First-principles data

[PBEsol on HSE06 geometries] 4H-SiC (P63mc), Al on Si's site next to F on C's site, 4H polytype, charge +1, spin 1/2, on the hexagonal site of Si and the quasi-cubic site of C, about Cs symmetry, nucleus: Si with 4 C at 1.88 to 1.92 Å, 2.91 Å from the atom with the most spin, mean of 2 alike (remark: this charge is never the stable one; the isotropic part lacks core polarization): Si-29 contact hyperfine constant = -19.5 MHz, anisotropic part b of the silicon-29 hyperfine interaction (where A∥ = a + 2b) = -0.82 MHz